Crystal; Case; Method; Remark; Result
α-cristobalite SiO2(101) with 2.4 OSiMe3 and 2.4 OH per nm²; "surface Si atom (bonded to O and 2 C, and to O of the adsorbate; 1.3 Å below the adsorbate-free surface's top heavy atom) beside reacted hexafluoroacetylacetone (enol) (turned into C6H5F6O2 (with CH3 from the slab, on Si)), coverage 0.61 per nm²"; PBEsol ΔSCF on r²SCAN+rVV10 geometries; "its lab check passed, but had no case like this; one of several forms of this termination; other products may be lower"; "binding energy Eb of the silicon 2p3/2 level with respect to the vacuum level of the surface without adsorbates (calibrated to one measured line) 106.47 eV; Si 2p3/2 relative binding energy (substrate line set to zero) -1.11 eV"
Si(100)-(2×1), with one NH2 and one H on each dimer, and every NH2 on the same side of the row; -; r²SCAN ΔSCF on r²SCAN+rVV10 geometries; -; Si 2p3/2 binding energy (interior line, about 6 Å deep, referenced to the vacuum level, calibrated to one measured line) 103.25 eV
bare monoclinic HfO2(-111); Si atom (bonded to N and 3 C) of intact adsorbed SiMe3(NMe2), coverage 0.76 per nm²; r²SCAN ΔSCF on r²SCAN+rVV10 geometries; its lab check passed, but had no case like this; binding energy Eb of the silicon 2p3/2 level with respect to the vacuum level of the surface without adsorbates (calibrated to one measured line) 106.24 eV
amorphous Si3N4 with 4.3 NH2 and 4.3 NH per nm²; "surface Si atom (bonded to 4 N; 3.6 Å below the adsorbate-free surface's top heavy atom) beside intact adsorbed BuNH2, coverage 0.86 per nm²"; HSE06 ΔSCF on r²SCAN+rVV10 geometries; "its lab check passed, but had no case like this; one small patch, and a learned potential made the glass; the surface is metastable, as it has a lower form; a bond of the surface opens"; "binding energy Eb of the silicon 2p3/2 level with respect to the vacuum level of the surface without adsorbates (calibrated to one measured line) 105.44 eV; Si 2p3/2 relative binding energy (substrate line set to zero) 0.17 eV"
Si-terminated bare CoSi2(111) surface (outermost trilayer Si-Co-Si); "surface Si atom (bonded to 3 Co and 3 Si, and to C of the adsorbate; level with the adsorbate-free surface's top heavy atom) beside intact adsorbed acetylacetone (enol), coverage 0.91 per nm²"; RPBE ΔSCF on r²SCAN+rVV10 geometries; its lab check passed, but had no case like this; "Si 2p3/2 XPS peak position on a Fermi-referenced binding-energy scale calibrated with one measured line 99.38 eV; Si 2p3/2 relative binding energy (substrate line set to zero) -0.11 eV"
bare, unpassivated (001) surface of the C54 polymorph of TiSi2; "surface Si atom (bonded to Si and 4 Ti, and to C of the adsorbate; level with the adsorbate-free surface's top heavy atom) beside reacted hexafluorobutadiene (split into C4F3 (on Si and Ti) and 3 × F (on Ti)), coverage 0.64 per nm²"; r²SCAN ΔSCF on r²SCAN+rVV10 geometries; "its lab check passed, but had no case like this; the thin slab distorts; the surface is metastable, as it has a lower form; other products may be lower"; "Si 2p3/2 XPS peak position on a Fermi-referenced binding-energy scale calibrated with one measured line 99.40 eV; Si 2p3/2 relative binding energy (substrate line set to zero) 0.43 eV; initial-state Si 2p3/2 chemical shift referenced to the substrate signal 0.38 eV; final-state term of ΔEB(Si 2p3/2) relative to the substrate peak 0.05 eV"
bare Ge(100), with buckled dimers (p(2×2)); "Si atom (in H8NSi3; bonded to 3 H and N; Si-N 1.75 Å) of reacted trisilylamine (split into H8NSi3 (on Ge) and H (on Ge)), coverage 0.78 per nm²"; r²SCAN ΔSCF on r²SCAN+rVV10 geometries; "its lab check passed, but had no case like this; other products may be lower"; binding energy Eb of the silicon 2p3/2 level with respect to the vacuum level of the surface without adsorbates (calibrated to one measured line) 106.12 eV
bare NiSi(010), in the setting Pnma, whose b is the shortest axis; "surface Si atom (bonded to 4 Ni and Si, and to S of the adsorbate; level with the adsorbate-free surface's top heavy atom) beside intact adsorbed SOCl2, coverage 0.89 per nm²"; RPBE ΔSCF on r²SCAN+rVV10 geometries; "its lab check passed, but had no case like this; the thin slab distorts; the surface is metastable, as it has a lower form; at best metastable, as a reacted form is lower"; "Si 2p3/2 XPS peak position on a Fermi-referenced binding-energy scale calibrated with one measured line 99.69 eV; Si 2p3/2 relative binding energy (substrate line set to zero) 0.01 eV"
gaseous dibromosilane (SiH2Br2); Si atom (bonded to 2 H and 2 Br), isolated molecule; RPBE ΔSCF on r²SCAN+rVV10 geometries; -; "binding energy Eb of the silicon 2p3/2 level with respect to the vacuum level on a scale anchored to one measured peak 108.35 eV; Si 2p3/2 chemical shift referenced to the silicon atom bonded to 4 H in the free SiH4 molecule 1.25 eV"